Computed values

r2SCAN with HSE06 band edges + a polaron self-interaction correction gives Er on Hf's site in HfZrO4 (space group Cmmm) (remark: such peaks were too low in GaN; this method missed its lab check on levels) a PL peak position for radiative electron capture by the 0 charge state of 3.45 eV. r2SCAN with HSE06 band edges predicts that the nitrogen interstitial (N_i) in B4 OZn (remark: a lower state may be missing; such peaks were too low in GaN) has a peak emission energy E_em for hole capture at charge 0 (if radiative) of 1.13 eV. r2SCAN with HSE06 band edges gives substitutional ruthenium on the yttrium site (Ru_Y) in C-type O3Y2 (site 8a, first coordination shell 6 × O, average site–O distance 2.28 Å) (remark: such peaks were too low in GaN) a peak emission energy E_em for hole capture at charge 0 (if radiative) of 2.23 eV. r2SCAN+rVV10 with HSE06 band edges gives substitutional molybdenum on the boron site (Mo_B) in h-BN (space group P6_3/mmc, hexagonal) (remark: such peaks were too low in GaN) a peak emission energy E_em for hole capture at charge 0 (if radiative) of 2.06 eV. r2SCAN with HSE06 band edges predicts that substitutional carbon on the scandium site (C_Sc) in ordered Sc0.125Al0.875N (space group Cm, monoclinic) (ordered phase of the alloy) (remark: a charge may not be stable; such peaks were too low in GaN; this method missed its lab check on levels) has a peak emission energy E_em for hole capture at charge 0 (if radiative) of 2.95 eV. r2SCAN with HSE06 band edges predicts that substitutional cobalt on the aluminum site (Co_Al) in sapphire (Al2O3) (remark: such peaks were too low in GaN; this method missed its lab check on levels) has a PL peak position for radiative electron capture by the +1 charge state of 5.62 eV. r2SCAN with HSE06 band edges predicts that substitutional boron on the oxygen site (B_O) in ferroelectric orthorhombic O2Zr (lattice site of multiplicity 4 and Wyckoff letter a, bonded to 4 Zr and 3 O, bond lengths averaging 2.35 Å) (remark: such peaks were too low in GaN) has a peak emission energy E_em for hole capture at charge +1 (if radiative) of 2.87 eV. r2SCAN with HSE06 band edges + a polaron self-interaction correction predicts that the magnesium interstitial (Mg_i) in polar orthorhombic HfO2 (space group Pca2_1, orthorhombic) (remark: the carriers may be the host's own; a lower state may be missing; a charge may not be stable; such peaks were too low in GaN) has a peak emission energy E_em for hole capture at charge +1 (if radiative) of 3.57 eV. r2SCAN with HSE06 band edges predicts that the potassium interstitial (K_i) in hexagonal La2O3 (remark: a lower state may be missing; such peaks were too low in GaN) has a peak emission energy E_em for hole capture at charge 0 (if radiative) of 4.24 eV. r2SCAN with HSE06 band edges predicts that interstitial W in 4H-SiC (space group P63mc) (remark: a lower state may be missing; such peaks were too low in GaN) has a PL peak position for radiative electron capture by the +2 charge state of 1.33 eV. r2SCAN+rVV10 with HSE06 band edges gives Y on Mo's site in 2H-MoTe2 (space group P63/mmc) (remark: the carriers may be the host's own; such peaks were too low in GaN; this method missed its lab check on levels) a PL peak position for radiative electron capture by the 0 charge state of 0.66 eV. r2SCAN with HSE06 band edges + a polaron self-interaction correction gives Be on Al's site in wurtzite AlN (space group P63mc) (remark: such peaks were too low in GaN; this method missed its lab check on levels) a PL peak position for radiative electron capture by the 0 charge state of 3.19 eV. r2SCAN with HSE06 band edges predicts that As on O's site in tetragonal PbTiO3 (space group P4mm) (on the 1b site with 1 Ti neighbours at a mean 1.76 Å) (remark: a charge may not be stable; such peaks were too low in GaN; this method missed its lab check on levels) has a PL peak position for radiative electron capture by the 0 charge state of 1.02 eV. r2SCAN with HSE06 band edges predicts that substitutional rhenium on the gallium site (Re_Ga) in zincblende AsGa (remark: such peaks were too low in GaN) has a PL peak position for radiative electron capture by the +1 charge state of 0.97 eV. r2SCAN with HSE06 band edges predicts that interstitial Ag in MgO (space group Fm-3m) (remark: a lower state may be missing; an unsure finite-size correction; such peaks were too low in GaN) has a PL peak position for radiative electron capture by the +2 charge state of 4.25 eV. r2SCAN with HSE06 band edges + a polaron self-interaction correction gives substitutional aluminum on the hafnium site (Al_Hf) in zircon-type HfO4Si (remark: a charge may not be stable; such peaks were too low in GaN; this method missed its lab check on levels) a PL peak position for radiative electron capture by the 0 charge state of 4.71 eV. r2SCAN+rVV10 with HSE06 band edges gives the tungsten interstitial (W_i) in hexagonal CdS (remark: a lower state may be missing; an unsure finite-size correction; a charge may not be stable; such peaks were too low in GaN) a peak emission energy E_em for hole capture at charge +2 (if radiative) of 0.82 eV. r2SCAN with HSE06 band edges predicts that the manganese interstitial (Mn_i) in α-N4Si3 (remark: a lower state may be missing; such peaks were too low in GaN) has a peak emission energy E_em for hole capture at charge +1 (if radiative) of 2.70 eV. r2SCAN with HSE06 band edges gives substitutional ruthenium on the aluminum site (Ru_Al) in ordered In0.125Al0.875N (space group Cm, monoclinic) (ordered compound, not a random alloy, Wyckoff site 4b, 4 × N at d_avg = 1.90 Å) (remark: such peaks were too low in GaN) a peak emission energy E_em for hole capture at charge 0 (if radiative) of 1.93 eV. r2SCAN with HSE06 band edges predicts that substitutional molybdenum on the tin site (Mo_Sn) in rutile O2Sn (space group P4_2/mnm, tetragonal) (remark: such peaks were too low in GaN) has a peak emission energy E_em for hole capture at charge +1 (if radiative) of 0.68 eV. r2SCAN+rVV10 with HSE06 band edges gives Zr on W's site in 2H-WSe2 (space group P63/mmc) (remark: such peaks were too low in GaN) a peak emission energy E_em for hole capture at charge -2 (if radiative) of 0.75 eV. r2SCAN with HSE06 band edges gives the tungsten interstitial (W_i) in cubic GaP (remark: a lower state may be missing; such peaks were too low in GaN) a PL peak position for radiative electron capture by the +1 charge state of 1.06 eV. r2SCAN with HSE06 band edges predicts that interstitial W in wurtzite GaN (space group P63mc) (remark: a lower state may be missing; an unsure finite-size correction; a charge may not be stable; such peaks were too low in GaN) has a PL peak position for radiative electron capture by the +3 charge state of 0.68 eV. r2SCAN+rVV10 with HSE06 band edges gives substitutional calcium on the tungsten site (Ca_W) in tungstenite (S2W) (space group P6_3/mmc, hexagonal) (remark: such peaks were too low in GaN) a peak emission energy E_em for hole capture at charge -2 (if radiative) of 0.78 eV. r2SCAN with HSE06 band edges gives substitutional strontium on the silicon site (Sr_Si) in ordered Ge0.25Si0.75 (space group P-4m2, tetragonal) (at the 2g position of the ordered alloy, a site surrounded by 2 Si and 2 Ge atoms at 2.38 Å on average) (remark: a charge may not be stable; such peaks were too low in GaN; this method missed its lab check on levels) a peak emission energy E_em for hole capture at charge -1 (if radiative) of 0.64 eV. r2SCAN with HSE06 band edges gives substitutional antimony on the yttrium site (Sb_Y) in Al5O12Y3 garnet (remark: a charge may not be stable; such peaks were too low in GaN) a PL peak position for radiative electron capture by the +1 charge state of 2.73 eV. r2SCAN+rVV10 with HSE06 band edges predicts that As on Mo's site in 2H-MoSe2 (space group P63/mmc) (remark: such peaks were too low in GaN; this method missed its lab check on levels) has a PL peak position for radiative electron capture by the 0 charge state of 0.76 eV. r2SCAN with HSE06 band edges predicts that substitutional tin on the strontium site (Sn_Sr) in cubic O3SrTi (remark: such peaks were too low in GaN) has a peak emission energy E_em for hole capture at charge 0 (if radiative) of 0.62 eV. r2SCAN with HSE06 band edges gives W on Ge's site in alpha-quartz GeO2 (space group P3121) (remark: such peaks were too low in GaN) a peak emission energy E_em for hole capture at charge +1 (if radiative) of 2.19 eV. r2SCAN with HSE06 band edges predicts that P on O's site in tetragonal BaTiO3 (space group P4mm) (on the 1b site with 2 Ti neighbours at a mean 2.05 Å) (remark: the perfect host is probably unstable at 0 K; such peaks were too low in GaN; this method missed its lab check on levels) has a peak emission energy E_em for hole capture at charge -1 (if radiative) of 1.47 eV. r2SCAN with HSE06 band edges + a polaron self-interaction correction predicts that the sodium interstitial (Na_i) in ordered PbZr0.5Ti0.5O3 (space group R3m, rhombohedral) (remark: a lower state may be missing; such peaks were too low in GaN) has a peak emission energy E_em for hole capture at charge 0 (if radiative) of 2.56 eV. r2SCAN+rVV10 with HSE06 band edges predicts that the phosphorus interstitial (P_i) in zincblende AlSb (remark: a lower state may be missing; a charge may not be stable; such peaks were too low in GaN) has a PL peak position for radiative electron capture by the 0 charge state of 0.83 eV.